Q: What does DFT (PBEsol) give for In2Ga2S3Se (space group Pm)?
A: The electron effective mass m* is 0.24 m0.

Q: What does DFT (PBEsol) give for calcium zirconium trioxide (space group I4/mcm)?
A: The electron effective mass m* is 0.87 m0.

Q: What does WC give for Zn2HfSnO6 (space group R3)?
A: The electron effective mass m* is 0.29 m0.

Q: What does DFT-LDA give for a 2D form of HfSSe (space group P3m1) (3 ML)?
A: The electron effective mass m* is 0.36 m0.

Task: estimate the DFT (PBEsol) result for Y3Ga2InN6 (space group Cm).
Answer: electron effective mass m* 0.17 m0

Task: estimate the DFT-LDA result for Hg3B2O6 (space group R-3c) (remark: doubtful: it relaxed to a cell whose proportions differ from the given one's by over 8%).
Answer: electron effective mass m* 1.24 m0

Q: What does DFT (PBE) give for MgZn4SSe4 (space group R3m)?
A: The electron effective mass m* is 0.12 m0.

Task: estimate the DFT (PBE) result for NaNbSeS (space group P-6m2).
Answer: electron effective mass m* 0.51 m0